Calculated properties

* Mn2Rh2SbIn3 [Pm]: vdW-DF2 net magnetization 0.00 Bohr magnetons per atom
* SbNiO3 [R3]: PBE+U net magnetization 0.00 Bohr magnetons per atom
* CeC3O6H3 [R3m]: r²SCAN net magnetization 0.08 Bohr magnetons per atom
* HfVO4 [I4_1md]: optB86b-vdW net magnetization 0.17 Bohr magnetons per atom